| crystal | space group | case | theory | remark | result | expt. |
|---|---|---|---|---|---|---|
| trigonal Al2GaPAs2 | P3m1 | (0001) biaxial strain, ε = +2.4% | GGA-PBEsol | - | E_strain 12.51 meV/atom; average in-plane stress (tensile positive) 3.755 GPa | - |
| tetragonal Ag3PdTi4 | P4/mmm | - | MACE-MPA-0 (machine-learned potential) | - | C44 69.85 GPa; ν_VRH 0.363; polycrystalline longitudinal elastic wave velocity vl 4.741 km/s; shear sound speed (polycrystalline) 2.198 km/s; θD from the mean sound velocity 287.9 K | - |
| monoclinic MgCu2SiS4 | Pc | - | GGA-PBEsol | doubtful | hole effective mass mh* harmonically averaged over directions 0.798 m_e | - |
| SrPdAuAg | I-4m2 | - | HSE12s | - | calculated energy gap 0.00 eV | - |
| monoclinic bismuth sulfobromide (BiSBr) | P2_1/m | (100) biaxial strain, ε = +1.6% | MACE-MPA-0+D3(BJ) (machine-learned potential) | - | lowest zone-centre optic mode frequency (negative when imaginary) 40.24 cm-1 | - |
| monoclinic ordered In0.2Ga0.6Al0.2As0.4Sb0.6 | Cm | - | PET-MAD-S 1.6 (machine-learned potential) | - | lowest zone-centre optic mode frequency (negative when imaginary) 43.72 cm-1 | - |
| monoclinic Sc2Sr2O5 | C2/m | at p = 10 GPa | GGA-PBEsol | without LO-TO splitting | ω_max(Γ) 616 cm-1 | - |
| rhombohedral NiSrF6 | R-3m | - | PET-OMAD-S (machine-learned potential) | without LO-TO splitting | ω_max(Γ) 615 cm-1 | - |
| hexagonal Ti2Si | P6_3/mmc | - | MS1 | - | ΔE relative to P-62m 64.74 meV/atom | - |
| orthorhombic Al2GaAs3 | Immm | - | rSCAN | - | electronic density of states near the Fermi level (within about 0.2 eV) 0.450 states/eV per atom | - |
| orthorhombic AgV3 | Cmmm | - | SCAN | - | calculated energy gap 0.00 eV | - |
| Ba2CuO3 | Immm | +1% uniaxial strain along [001], other dimensions held | PBEsol+DMFT | - | maximum PM-phase persistent d-shell moment 0.055 μB; largest instantaneous d-shell magnetic moment 0.688 μB; quasiparticle mass renormalization 1.202 | - |
| CuAu-ordered Ga0.5Al0.5N | - | applied [100]–[001] shear of +1.12% | r²SCAN | - | mean nearest-neighbour (NN) spacing 1.903 Å; minimum distance from Al to its nearest neighbors 1.887 Å; first-shell Al bond distance (max.) 1.896 Å | - |
| orthorhombic In2TlMo3Hf6 | Cmmm | - | LDA | - | electronic density of states near the Fermi level (within about 0.4 eV) 0.594 states/eV per atom | - |
| orthorhombic Mo3ZrB4 | Pmm2 | - | PET-OMat-S (machine-learned potential) | without LO-TO splitting | ω_max(Γ) 722 cm-1 | - |
| cubic PdPtTi6 | Pm-3 | - | rev-vdW-DF2 | - | V/N 15.8 Å³ per atom | - |
| trigonal Al4CuAg2Ir | P3m1 | - | vdW-DF3-opt2 | - | electronic density of states near the Fermi level (within about 0.2 eV) 0.232 states/eV per atom | - |
| cubic NaSrBa2 | F-43m | using the Ba2SrCa cell parameters | GGA-PBEsol | - | bulk resistivity at room temperature 110.2 μΩ·cm | - |
| La5AgS8 | F-43m | - | LDA | - | V/N 28.6 Å³ per atom | - |
| manganese aluminum boride MAB phase | - | - | r2SCAN+rVV10 | - | net magnetic moment μ 0.19 Bohr magnetons per atom | - |
| tetragonal AlPt2ZrCa | I-4m2 | - | LDA | doubtful: it includes the strain energy of another functional's geometry | E_form -0.91 eV atom⁻¹ | - |
| tetragonal B2NAs | P-4m2 | at p = 7.5 GPa | r²SCAN | - | V/N 9.3 Å³ per atom | - |
| TiN | F-43m | - | r²SCAN | - | polycrystalline longitudinal elastic wave velocity vl 8.884 km/s; shear sound speed (polycrystalline) 4.633 km/s; θD from the mean sound velocity 673.3 K | TiN (B1, Fm-3m): Debye temperature 636 K (calorimetric, computed per mole of metal atoms, not per mole of all atoms, low-temperature specific heat); TiN (Fm-3m): longitudinal speed of sound 9.4 km/s (Brillouin scattering), transverse speed of sound 5.72 km/s (Brillouin scattering) |
| tetragonal ordered W0.125Mo0.875 | I4/mmm | - | GGA-PBEsol | - | bulk resistivity at room temperature 6.1 μΩ·cm | - |
| tetragonal AgKH3 | I4/mmm | - | GGA-PBEsol | - | E_form -0.05 eV atom⁻¹ | - |
| rhombohedral ordered Ga0.8Al0.2P0.6As0.4 | R3m | (10-10) biaxial strain, ε = +3% | r²SCAN | doubtful | total (electronic + ionic) dielectric constant 12.4 | - |
| tetragonal Al3Cu4Mo | P4/mmm | - | LDA | - | electronic density of states near the Fermi level (within about 0.2 eV) 0.534 states/eV per atom | - |
| ZnInAsSe | R3m | -0.5% biaxial strain in the (0001) plane | GGA-PBEsol | - | E_strain 0.637 meV/atom; average in-plane stress (tensile positive) -0.588 GPa | - |
| tetragonal CuYP2 | I-4m2 | - | PET-OMat-S (machine-learned potential) | - | polycrystalline shear modulus in the Voigt-Reuss-Hill approximation 61.66 GPa; Young's modulus (Voigt–Reuss–Hill average) 152.9 GPa; C11 185.2 GPa; C12 66.60 GPa; C13 51.68 GPa; C33 172.6 GPa | - |
| rhombohedral In3Sc4N7 | R3m | -3% uniaxial deformation along [0001] | GGA-PBEsol | without LO-TO splitting | ω_max(Γ) 630 cm-1 | - |
| cubic perovskite BaMoO3 | Pm-3m | +3.6% biaxial strain in the (001) plane, other dimensions held | r²SCAN | without LO-TO splitting | ω_max(Γ) 488 cm-1 | - |
| MgCdSTe | Pmm2 | -3% biaxial strain in the (001) plane | revPBE0 | - | calculated lowest direct bandgap 2.583 eV | - |